wurtzite gallium(III) nitride (space group No. 186), substitutional manganese impurity at the gallium site neighboring a substitutional arsenic impurity at the nitrogen site ($\mathrm{Mn_{Ga}}$–$\mathrm{As_{N}}$), charge 0, spin 2, about C3v symmetry, nucleus: Ga with 3 N at 1.93 to 1.94 Å and 1 As at 2.30 Å, 3.86 Å from the atom with the most spin, mean of 3 alike / PBEsol on HSE06 geometries (remark: the isotropic part lacks core polarization) / isotropic ⁶⁹Ga hyperfine coupling a 11.9 MHz / axial ⁶⁹Ga hyperfine coupling b (A∥ = a + 2b) 1.18 MHz
β-gallia, substitutional magnesium impurity at the gallium site neighboring a substitutional carbon impurity at the oxygen site ($\mathrm{Mg_{Ga}}$–$\mathrm{C_{O}}$), charge +2, spin 1/2, on the O site with 3 Ga at a mean 1.91 Å and the Ga site with 6 O at a mean 2.00 Å, about C1 symmetry, nucleus: Ga with 4 O at 1.79 to 1.94 Å, 2.67 Å from the atom with the most spin / r2SCAN on HSE06 geometries (remark: the isotropic part lacks core polarization; in a test radical the isotropic part was over 25% off the all-electron value) / isotropic ⁶⁹Ga hyperfine coupling a 92.7 MHz / axial ⁶⁹Ga hyperfine coupling b (A∥ = a + 2b) 4.88 MHz